Computed values

HSE06 gives CuK₅As₂ [R-3m, #166] a calculated smallest valence-to-conduction band gap at the same k-point of 1.442 eV.
WC gives strontium fluoride [P4/nmm, #129] a calculated smallest valence-to-conduction band gap at the same k-point of 6.503 eV.
PBEsol gives AgLa₂LiO₂Te₂ [P-4m2, #115] a calculated smallest valence-to-conduction band gap at the same k-point of 1.872 eV.
M11 gives Mg₃Cd₅S₇Te [Cm, #8] a calculated smallest valence-to-conduction band gap at the same k-point of 6.952 eV and a median optical excitation energy of 11.83 eV.